## a-Zr–Si–O (19.7 at.% Zr, 13.7 at.% Si and 66.7 at.% O)
r2SCAN+rVV10 results
remark: a learned potential made the glass
mass density: 4.081 g cm⁻³
elastic modulus (E): 98.2 GPa
cation coordination number (mean): 5.25
average bond distance: 1.967 angstrom
formation energy: -3.34 eV atom⁻¹

## a-Si–Al–O (31.6 at.% Si, 2 at.% Al and 66.3 at.% O)
a learned potential results
mass density: 2.193 g cm⁻³
atomic density: 65.88 atoms/nm³
mean coordination number (CN) of cations: 3.995